Task: estimate the SevenNet-0 (machine-learned potential) result for ScInGaAlO6 (space group R3).
Answer: formation energy from the elements -2.42 eV atom⁻¹

Task: estimate the DFT (LDA) result for Ta_Y (site 2 of 2) in Y3Zn2Ga4 (space group C2/m) (1-in-9 replacement) (remark: doubtful: it includes the strain energy of another functional's geometry).
Answer: substitution energy 2.02 eV

Q: What does AM05 give for N_i^0 in Mg2Sc6C (space group Fm-3m) (36-atom supercell) (remark: doubtful: the average over energy may be far from the value at the Fermi level itself, and can even change the other way)?
A: The electronic DOS in a window of about ±0.4 eV centered on the Fermi energy is 1.102 states/eV per atom.

Q: What does DFT (PBEsol) give for a film with its surfaces parallel to the (010) planes of WIrCo2 (thickness ≈ 9 Å, indexed as {10-10} in the underlying hexagonal cell)?
A: The WF is 5.16 eV.

Q: What does DFT (r2SCAN) give for a neutral H interstitial in TaIr (space group P4/mmm) (32-atom cell)?
A: The maximum host-atom displacement is 0.047 Å.

Q: What does DFT (LDA) give for a nanosheet of GaAlSeS (space group P-3m1) (4-layer)?
A: The valence band maximum below the vacuum level is 6.14 eV.

Task: estimate the DFT (PBEsol) result for Gd substituting for Ti in BaTiO3 (space group Amm2) (1 in 8).
Answer: total spin magnetic moment of the cell 6.076 Bohr magnetons and largest single-site spin moment (m_max) 6.602 Bohr magnetons

Q: What does DFT (PBEsol) give for a film with its surfaces parallel to the (001) planes of MgRhZn (approximately 14 Å thick, indexed in the ordered unit cell, with Ag on the outermost Mg sites)?
A: The electronic DOS in a window of about ±0.2 eV centered on the Fermi energy is 0.372 states/eV per atom.

Q: What does DFT (PBEsol) give for a nanosheet of InS?
A: The EA is 4.58 eV.

Task: estimate the SCAN+rVV10 result for the (001) surface plane of TaVSi (space group Pnma) (thickness t = 3.9 Å).
Answer: electronic DOS in a window of about ±0.2 eV centered on the Fermi energy 0.704 states/eV per atom

Task: estimate the DFT (r2SCAN) result for the (110) surface plane of Sc4ZrRu5 (space group P4/mmm) (thickness t = 4.5 Å).
Answer: theoretical E_gap 0.00 eV

Q: What does DFT (PBEsol) give for IrO2 (space group P42/mnm)?
A: The electronic DOS in a window of about ±0.4 eV centered on the Fermi energy is 0.461 states/eV per atom.